crystal; case; method; remark; result
conversion of surface-bound cyclo[C(CHCH₂)CHCHCHCHCH] to cyclo[C(CHCH)CHCHCHCHCH] by O adatoms, with OH* as co-product, on Ru(0001); -; optB88-vdW//rev-vdW-DF2; not checked against measurements; reaction energy (each species adsorbed separately) 0.54 eV
the reaction CCO* → CO* + C* on Ir(211); -; rev-vdW-DF2; not checked against measurements; reaction energy (each species adsorbed separately) -1.06 eV
clean germanium (001) surface with a 2×1 reconstruction; "reaction PH3(g) → PH2* + H* (dissociative adsorption; PH2 goes to the Ge atom and H to the P atom) at the two atoms of one dimer (bare Ge and bare P), 2.56 nm² slab cell"; HSE06-D3(BJ)//r2SCAN+rVV10; "not checked against measurements; its electronic state is in doubt"; reaction energy (from the separated reactants to the product) -1.44 eV
surface reaction CCCC(ads) → CCC(ads) + C(ads) on Si-terminated MnP-type RhSi(011) (indexed with b < a < c); -; r2SCAN+rVV10//rev-vdW-DF2; not checked against measurements; reaction energy (each species adsorbed separately) 1.29 eV
disordered RuO₂ on Ru(0001) with an OH density of 3.8 nm⁻² (ruthenium native-oxide model); "reaction Hacac → C5H7O2* + H* (by C-H scission; Hacac = acetylacetone (enol)), lateral cell area: 1.57 nm²"; rev-vdW-DF2//r2SCAN+rVV10; "not checked against measurements; its electronic state is in doubt; one patch of a glass that a learned potential made"; reaction energy (from the separated reactants to the adsorbed products) -0.75 eV
the reaction Ti(NH3)Cl* → TiCl* + NH3* on N/Ti-terminated TiN(100); -; r2SCAN+rVV10//rev-vdW-DF2; this method puts whole depositions too far uphill; reaction energy (each species adsorbed separately) 0.30 eV
formation of RuCl(CO)₃* and SiCl₄* from RuCl₂(CO)₃* and SiCl₃* on the Ru/Si-terminated (110) facet of CsCl-structured RuSi; -; rev-vdW-DF2; this method puts whole depositions too far uphill; reaction energy (each species adsorbed separately) 0.92 eV
amorphous SiO2 with 4.1 OH per nm²; "reaction O-H* + Ru(tmm)(CO)3 → O-Ru(CO)3(tmm·H)* (Ru(tmm)(CO)3 = tricarbonyl(trimethylenemethane)ruthenium) at a full inhibitor layer of trimethoxy(phenyl)silane (bound by SiPh(OMe)3 + H* → SiC8H11O2* + CH4O; 2.1 per nm²), less one molecule per cell,, 1.45 nm² cell"; r2SCAN+rVV10; "not checked against measurements; one patch of a glass that a learned potential made; the reference layer relaxed to a lower form; the slab has a lower form"; reaction energy (from the separated reactants to the adsorbed products) -0.62 eV
reaction Rh(EtCp)(chd)* + O* → Rh(EtCp)* + cyclo[CH(O)CHCH2CH2CHCH]* on Rh(211); chd: 1,3-cyclohexadiene; rev-vdW-DF2; this method puts whole depositions too far uphill; reaction energy (each species adsorbed separately) -0.39 eV
clean (110) facet of W; reaction Si2Cl6 → Si2Cl5* + Cl*, lateral cell area: 1.13 nm²; r2SCAN+rVV10; not checked against measurements; reaction energy (from the separated reactants to the adsorbed products) -3.98 eV
otherwise H-covered Si(110); reaction Br* + H* → HBr(g) (recombinative desorption) at two top atoms that surface each other across a trough (Ge-Br and Ge-H), 1.25 nm² cell; RPBE//r2SCAN+rVV10; not checked against measurements; reaction energy (to the separated products) 1.96 eV
dissociation of adsorbed SiHCl into adsorbed SiH and Cl on the Co/Si-terminated CoSi(100) surface; -; rev-vdW-DF2; not checked against measurements; reaction energy (each species adsorbed separately) 0.15 eV
the reaction C2H5* → CH3* + CH2* on Si-terminated NiSi2(111); -; rev-vdW-DF2; not checked against measurements; reaction energy (each species adsorbed separately) 0.46 eV
fluorinated β-phase Ga₂O₃(010) with 11.6 F per square nanometre; ligand transfer F* + Sn(acac)2 → acac* + SnF(acac), which hands acac to a top Ga atom (originally bonded to 3 F and 2 O), lateral cell area of 1.37 nm²; RPBE//r2SCAN+rVV10; "not checked against measurements; the surface is metastable, as it has a lower form"; "reaction energy (from the separated reactants to the separated products) -0.33 eV; reaction energy (from the separated reactants to the separated products, in the surface's lowest form found) -0.67 eV"
otherwise H-terminated Si(001)-(2×1); "reaction Ge2H6(g) → GeH3* + GeH3* (dissociative adsorption; GeH3 goes to the Si atom and GeH3 to the C atom) at the two atoms of one dimer (bare Si and bare C), 2.36 nm² slab cell"; RPBE//r2SCAN+rVV10; "not checked against measurements; other bonds change too; the product isn't quite the equation's"; reaction energy (from the separated reactants to the product) -0.04 eV
the reaction SiF3N(CH3)2* → N(CH3)2* + SiF3* on Si-terminated C49-TiSi2(021) (axes a < c < b); -; RPBE//rev-vdW-DF2; not checked against measurements; reaction energy (each species adsorbed separately) -0.29 eV